Simulation summary

Au3La2 (I4/mmm, #139) was studied in r2SCAN meta-GGA, where its DOS at EF with SOC equals 0.59 per eV per atom.

O5V2 (P2_1/c, #14) was studied in r2SCAN+rVV10, where its me* equals 1.10 m₀.

AsHfSbTi (P-3m1, #164) was studied in r2SCAN meta-GGA, where its Fermi-level DOS projected onto Hf 5d orbitals (per eV per Hf atom) equals 0.52, its Fermi-level DOS projected onto Ti 3d orbitals (per eV per Ti atom) equals 0.65, its Fermi-level DOS projected onto Sb 5s orbitals (per eV per Sb atom) equals 0.005, its Fermi-level DOS projected onto Sb 5p orbitals (per eV per Sb atom) equals 0.048, its Fermi-level DOS projected onto As 4s orbitals (per eV per As atom) equals 0.001 and its Fermi-level DOS projected onto As 4p orbitals (per eV per As atom) equals 0.026.

Within r2SCAN meta-GGA, AlCu5Pt4 (P-1, #2) is found to have a DOS at EF with SOC of 0.35 per eV per atom and a SOC-corrected cohesive energy of 4.72 eV per atom.

Within r2SCAN meta-GGA, Ga2Sr5 (Ibam, #72) is found to have a Fermi-level DOS projected onto Sr 4d orbitals (per eV per Sr atom) of 0.097, a Fermi-level DOS projected onto Ga 4s orbitals (per eV per Ga atom) of 0.002 and a Fermi-level DOS projected onto Ga 4p orbitals (per eV per Ga atom) of 0.25.

Within r2SCAN+rVV10, Ag5PSe4Te2 (Amm2, #38) is found to have an ε″ (interband, 3 eV) of 8.8 and an ε″ (interband, 5 eV) of 8.1.

Within r2SCAN meta-GGA, NiRhSi2 (P4mm, #99) is found to have a Drude plasma energy ħΩ_p of 4.73 eV, a square root of the mean-square Fermi velocity of 5.98 ×10⁵ m/s, a product of resistivity and mean free path of 13.6 ×10⁻¹⁶ Ω m², a lowest plasma frequency ωp of 4.51 eV, a largest principal plasma frequency of 5.14 eV and a product of bulk resistivity and mean free path (ρ0λ) along the optimal axis of 12.6 ×10⁻¹⁶ Ω m².

AcRh2Sn (R-3m, #166) was studied in r2SCAN meta-GGA, where its ε″ (interband, 3 eV) equals 13 and its ε″ (interband, 5 eV) equals 6.0.

Br12PbSr5 (C2/m, #12) was studied in r2SCAN+rVV10, where its average Sr Bader charge equals 1.59 e, its average Pb Bader charge equals 1.21 e and its average Br Bader charge equals -0.76 e.

Within r2SCAN meta-GGA, YCo2Sb2 (P4/nmm) is found to have a heat of formation of -0.39 eV per atom.

AuY2Zn7 (P-4m2, #115) was studied in r2SCAN meta-GGA, where its Fermi-level DOS projected onto Y 4d orbitals (per eV per Y atom) equals 1.26, its Fermi-level DOS projected onto Au 5d orbitals (per eV per Au atom) equals 0.087 and its Fermi-level DOS projected onto Zn 3d orbitals (per eV per Zn atom) equals 0.011.

Ba3CaFe2O9 (P6_3/mmc, #194) was studied in r2SCAN+U shifted to the HSE06 gap, where its direct-transition absorption onset at α = 1 × 10⁴ cm⁻¹ equals 2.96 eV, its calculated optical absorption onset relative to Eg equals 0.23 eV, its direct-transition absorption onset at α = 10 × 10⁴ cm⁻¹ equals 3.16 eV, its coefficient of direct absorption for 589 nm light equals 0.00 per μm and its η_max of an ideal 0.5 μm thick solar cell (direct transitions only) equals 4.8 %.